{"compound": "amorphous InGaZnO4 of low density (5.53 g/cm³)", "system": "O atom (bonded to 2 Ga and 1 Zn at 1.84 to 2.22 Å), defect-free, quenched sample 1", "method": "LAK on r2SCAN geometries", "remark": "such values missed their lab check; a learned potential made the glass", "C_Q(¹⁷O) [MHz]": 4.59}
{"compound": "amorphous In-Ga-Zn-O (In:Ga:Zn = 2:3:1)", "system": "O atom (bonded to 1 In and 2 Ga; 3.71 Å from the defect) at interstitial H (charge +1; as a hydroxyl; nearest metals Ga at 2.4 Å, Ga at 2.5 Å, Ga at 2.8 Å, Ga at 2.8 Å and In at 3.2 Å)", "method": "HSE06 on r2SCAN geometries", "remark": "such values missed their lab check; a learned potential made the glass", "C_Q(¹⁷O) [MHz]": 5.43}
{"compound": "amorphous In-Ga-Zn-O (In:Ga:Zn = 4:1:1)", "system": "O atom (bonded to 3 In and 1 Zn; 2.53 Å from the defect) at an O vacancy (charge +2; the missing O was bonded to 3 In and 1 Zn; nearest metals Zn at 2.1 Å, In at 2.4 Å, In at 2.7 Å, In at 2.8 Å and Ga at 3.2 Å)", "method": "r²SCAN", "remark": "such values missed their lab check; a learned potential made the glass; includes a lasting rearrangement of the glass", "C_Q(¹⁷O) [MHz]": 1.23, "asymmetry parameter η of the electric field gradient tensor": 0.45}
{"compound": "amorphous In-Ga-Zn-O (In:Ga:Zn = 4:2:3)", "system": "O atom (bonded to 3 In and 1 Zn; 3.54 Å from the defect) at interstitial H (charge -1; as a hydroxyl; nearest metals Zn at 2.4 Å, Zn at 2.4 Å, Ga at 2.5 Å, Zn at 2.6 Å and Ga at 2.8 Å)", "method": "r²SCAN", "remark": "such values missed their lab check; a learned potential made the glass; it may ionize in a larger cell; metals trap two of the electrons, and in HSE06 such forms are almost never as stable as charge +1", "C_Q(¹⁷O) [MHz]": -1.20, "asymmetry parameter η of the electric field gradient tensor": 0.24}
{"compound": "amorphous In-Ga-Zn oxide (In:Ga:Zn = 5:1:6)", "system": "O atom (bonded to 1 In, 1 Ga and 1 Zn; 3.27 Å from the defect) at an O vacancy holding one H (charge -1; as H on metal; the missing O was bonded to 2 In and 2 Zn; nearest metals Zn at 2.0 Å, Zn at 2.1 Å, In at 2.1 Å, In at 2.3 Å and In at 3.7 Å)", "method": "HSE06 on r2SCAN geometries", "remark": "such values missed their lab check; a learned potential made the glass; metals trap two of the electrons, and in HSE06 such forms are almost never as stable as charge +1; includes a lasting rearrangement of the glass", "C_Q(¹⁷O) [MHz]": 5.44}
{"compound": "amorphous Ga2O3", "system": "O atom (bonded to 4 Ga; 3.86 Å from the defect) at interstitial H (charge +1; as a hydroxyl; nearest metals Ga at 2.3 Å, Ga at 2.3 Å, Ga at 2.8 Å, Ga at 2.8 Å and Ga at 3.2 Å)", "method": "HSE06 on r2SCAN geometries", "remark": "such values missed their lab check; a learned potential made the glass", "C_Q(¹⁷O) [MHz]": -3.21}
{"compound": "amorphous In-Ga-Zn-O (In:Ga:Zn = 1:1:4)", "system": "O atom (bonded to 1 Ga and 2 Zn; 2.86 Å from the defect) at interstitial H (charge -1; as H on metal; nearest metals Zn at 1.6 Å, Zn at 1.9 Å, Zn at 2.6 Å, Zn at 2.8 Å and Zn at 2.9 Å)", "method": "r²SCAN", "remark": "such values missed their lab check; a learned potential made the glass; usually not the lowest form at this charge; includes a lasting rearrangement of the glass", "C_Q(¹⁷O) [MHz]": -4.54, "asymmetry parameter η of the electric field gradient tensor": 0.82}
{"compound": "amorphous In-Ga oxide (In:Ga = 1:1)", "system": "O atom (bonded to 2 In and 2 Ga; 2.74 Å from the defect) at interstitial H (charge -1; as H on metal; nearest metals In at 1.9 Å, In at 2.3 Å, In at 2.7 Å, In at 3.2 Å and Ga at 3.4 Å)", "method": "HSE06 on r2SCAN geometries", "remark": "such values missed their lab check; a learned potential made the glass; usually not the lowest form at this charge", "C_Q(¹⁷O) [MHz]": -2.33}
{"compound": "amorphous In-Ga-Zn-O (In:Ga:Zn = 2:1:1)", "system": "O atom (bonded to 2 In, 1 Ga and 1 Zn at 1.91 to 2.16 Å), undefected host, quenched structure no. 4", "method": "r²SCAN", "remark": "such values missed their lab check; a learned potential made the glass", "C_Q(¹⁷O) [MHz]": 0.44, "asymmetry parameter η of the electric field gradient tensor": 0.62}
{"compound": "amorphous In-Ga-Zn oxide (In:Ga:Zn = 1:1:2)", "system": "O atom (bonded to 1 In and 2 Zn; 1.70 Å from the defect) at interstitial H (charge +1; as a hydroxyl; nearest metals Zn at 2.2 Å, Zn at 2.5 Å, In at 2.6 Å, In at 2.8 Å and In at 2.8 Å)", "method": "HSE06 on r2SCAN geometries", "remark": "such values missed their lab check; a learned potential made the glass", "C_Q(¹⁷O) [MHz]": 3.62}
{"compound": "amorphous Ga-Zn-O with Ga:Zn = 1:2", "system": "O atom (bonded to 1 Ga and 3 Zn; 3.26 Å from the defect) at interstitial H (charge +1; as a hydroxyl; nearest metals Zn at 2.5 Å, Zn at 2.7 Å, Zn at 2.8 Å, Ga at 2.8 Å and Ga at 3.1 Å)", "method": "HSE06 on r2SCAN geometries", "remark": "such values missed their lab check; a learned potential made the glass; includes a lasting rearrangement of the glass", "C_Q(¹⁷O) [MHz]": -2.33}
{"compound": "amorphous In-Ga-Zn oxide (In:Ga:Zn = 1:3:2)", "system": "O atom (bonded to 2 Ga and 1 Zn; 2.66 Å from the defect) at an O vacancy holding one H (charge +1; as H on metal; the missing O was bonded to 2 In, 1 Ga and 1 Zn; nearest metals In at 2.1 Å, In at 2.2 Å, Ga at 2.2 Å, Zn at 2.6 Å and Zn at 3.6 Å)", "method": "HSE06 on r2SCAN geometries", "remark": "such values missed their lab check; a learned potential made the glass", "C_Q(¹⁷O) [MHz]": -3.11}
{"compound": "amorphous In-Ga-Zn oxide (In:Ga:Zn = 5:1:3)", "system": "O atom (bonded to 4 In; 3.06 Å from the defect) at an O vacancy holding two H (charge 0; as two H on metals; the missing O was bonded to 3 In and 1 Ga; nearest metals Ga at 1.9 Å, In at 2.3 Å, In at 2.3 Å, In at 2.4 Å and In at 3.5 Å)", "method": "r²SCAN", "remark": "such values missed their lab check; a learned potential made the glass", "C_Q(¹⁷O) [MHz]": -2.15, "asymmetry parameter η of the electric field gradient tensor": 0.64}
{"compound": "amorphous In-Ga-Zn-O (In:Ga:Zn = 3:1:1)", "system": "O atom (bonded to 3 In and 1 Zn at 1.90 to 2.26 Å), undefected host, quenched structure no. 2", "method": "LAK on r2SCAN geometries", "remark": "such values missed their lab check; a learned potential made the glass", "C_Q(¹⁷O) [MHz]": -1.57}
{"compound": "amorphous In-Ga-Zn-O (In:Ga:Zn = 2:2:1)", "system": "O atom (bonded to 1 In and 2 Ga; 3.11 Å from the defect) at interstitial H (charge -1; as H on metal; nearest metals In at 1.8 Å, In at 1.9 Å, Ga at 2.7 Å, Ga at 3.2 Å and In at 3.4 Å)", "method": "r²SCAN", "remark": "such values missed their lab check; a learned potential made the glass; usually not the lowest form at this charge", "C_Q(¹⁷O) [MHz]": 5.90, "asymmetry parameter η of the electric field gradient tensor": 0.15}
{"compound": "amorphous In-Ga-Zn oxide (In:Ga:Zn = 3:2:1)", "system": "O atom (bonded to 1 In and 2 Ga; 2.78 Å from the defect) at interstitial H (charge -1; as H on metal; nearest metals Ga at 1.6 Å, In at 2.5 Å, In at 2.7 Å, Ga at 3.2 Å and Ga at 3.3 Å)", "method": "LAK on r2SCAN geometries", "remark": "such values missed their lab check; a learned potential made the glass; usually not the lowest form at this charge; includes a lasting rearrangement of the glass", "C_Q(¹⁷O) [MHz]": 4.67}
{"compound": "amorphous In-Ga-Zn-O (In:Ga:Zn = 10:1:1)", "system": "O atom (bonded to 3 In; 3.78 Å from the defect) at an O vacancy holding one H (charge -1; as H on metal; the missing O was bonded to 4 In; nearest metals In at 2.2 Å, In at 2.2 Å, In at 2.2 Å, In at 2.3 Å and In at 3.6 Å)", "method": "HSE06 on r2SCAN geometries", "remark": "such values missed their lab check; a learned potential made the glass; it may ionize in a larger cell; metals trap two of the electrons, and in HSE06 such forms are almost never as stable as charge +1", "C_Q(¹⁷O) [MHz]": 4.54}
{"compound": "amorphous In-Ga-Zn-O (In:Ga:Zn = 3:1:2)", "system": "O atom (bonded to 3 In at 2.04 to 2.12 Å), undefected host, quenched structure no. 5", "method": "LAK on r2SCAN geometries", "remark": "such values missed their lab check; a learned potential made the glass", "C_Q(¹⁷O) [MHz]": 3.32}
{"compound": "amorphous In-Zn oxide (In:Zn = 1:1)", "system": "O atom (bonded to 1 In and 3 Zn; 3.68 Å from the defect) at interstitial H (charge +1; as a hydroxyl; nearest metals Zn at 2.2 Å, Zn at 2.3 Å, In at 2.4 Å, Zn at 2.8 Å and In at 2.9 Å)", "method": "r²SCAN", "remark": "such values missed their lab check; a learned potential made the glass", "C_Q(¹⁷O) [MHz]": 3.34, "asymmetry parameter η of the electric field gradient tensor": 0.46}
{"compound": "amorphous In-Ga-Zn-O (In:Ga:Zn = 1:2:1)", "system": "O atom (bonded to 3 In and 1 Ga; 2.85 Å from the defect) at an O vacancy (charge +2; the missing O was bonded to 1 In, 2 Ga and 1 Zn; nearest metals Ga at 2.4 Å, Zn at 2.5 Å, In at 2.5 Å, Ga at 2.8 Å and Ga at 3.6 Å)", "method": "HSE06 on r2SCAN geometries", "remark": "such values missed their lab check; a learned potential made the glass", "C_Q(¹⁷O) [MHz]": -3.04}
{"compound": "amorphous In2O3", "system": "O atom (bonded to 4 In at 2.09 to 2.24 Å), undefected host, quenched structure no. 1", "method": "r2SCAN with semicore states", "remark": "such values missed their lab check; a learned potential made the glass", "C_Q(¹⁷O) [MHz]": 2.94}
{"compound": "amorphous In-Ga-O with In:Ga = 1:5", "system": "O atom (bonded to 1 In and 2 Ga; 3.66 Å from the defect) at interstitial H (charge +1; as a hydroxyl; nearest metals Ga at 2.3 Å, Ga at 2.6 Å, Ga at 2.6 Å, Ga at 2.7 Å and Ga at 2.9 Å)", "method": "LAK on r2SCAN geometries", "remark": "such values missed their lab check; a learned potential made the glass", "C_Q(¹⁷O) [MHz]": 6.16}